orthorhombic AlTi2N3 (Immm) was studied in DFT (r2SCAN), where its ρ_calc equals 4.99 g/cm³, its cohesive energy (E_coh) equals 6.23 eV atom⁻¹ and its DOS at E_F equals 0.312 per eV per atom.